Computed values

Co2NiW (space group I4/mmm, No. 139), at 5 GPa by vdW-DF2 => net magnetic moment μ 0.00 μB/atom
Ga6MoNb (space group P4/mmm, No. 123) by OFR2 => net magnetic moment μ 0.10 μB/atom
SeTeV (space group P-3m1, No. 164), lattice fixed to that of SnTeSe by LDA => net magnetic moment μ 0.44 μB/atom
tetragonal rutile vanadium dioxide, [110] axis strained by -2.25%, remaining dimensions unchanged by HSE06 => net magnetic moment μ 0.33 μB/atom